Computed values

According to r2SCAN+rVV10, Y3NTe3 (Pnma) has a D_calc of 5.75 g/cc, an energy above the convex hull of competing phases of 39 meV/atom and a cohesive energy (E_coh) of 5.37 eV per atom.